hexagonal ZrY5N6 [P6_3/mmc, No. 194] by r2SCAN -> heat of formation -1.92 eV atom⁻¹
monoclinic BAsSe3 [P2_1/c, No. 14] by r2SCAN+rVV10 -> modulus of rigidity (G) 5 GPa, tensile modulus 13 GPa
Cs4Li4CrMo3O16 [P-43m] by HSE06 -> calculated energy band gap 4.70 eV
cubic indium nitride by r2SCAN -> bulk modulus B 139 GPa; vs experimental value: InN (wurtzite, P63mc): bulk modulus = 140 GPa (X-ray)
rhombohedral Sn7Cu6NiMg6Li2 [R3, No. 146] by r2SCAN -> V/N 18.7 Å³ per atom
CaScAlSiO6 [P21/c] by HSE06 -> calculated energy band gap 6.95 eV
La4O5Te [P-3m1] by r2SCAN -> heat of formation -3.42 eV atom⁻¹
monoclinic Sc8Gd7BaO15F(20-1) [Cm, No. 8] by r2SCAN (remark: may be polar) -> surface energy γ 0.82 J/m^2
trigonal Ba2S [P-3m1, No. 164] by r2SCAN -> bulk modulus B 18 GPa
rhombohedral AgNdS2 [R-3m, No. 166] by DD-RSH-CAM (remark: 4f levels left out) -> calculated DD-RSH-CAM direct–fundamental gap difference Eg,dir − Eg 0.31 eV
orthorhombic Ni2CoTa(010) [Cmcm, No. 63] by r2SCAN -> work function Φ 4.80 eV
monoclinic Cu4Ni9V3 [P2_1/m, No. 11] by r2SCAN -> bulk modulus B 217 GPa